Calculated properties

Calculations on Pb5ZrTi4O15 [Cmm2] with r2SCAN yield a ΔE_f of -2.57 eV per atom.

With PBEsol, we obtain for CrTi15N16 [Im-3m] a ΔE_f of -1.83 eV per atom.

With r²SCANh, we obtain for shandite-type Ni3Sn2S2 [R-3m] a ΔE_f of -0.41 eV per atom.

Calculations on Ag18In8GaAl9O36 [P-3m1] with r²SCANh yield a ΔE_f of -1.64 eV per atom.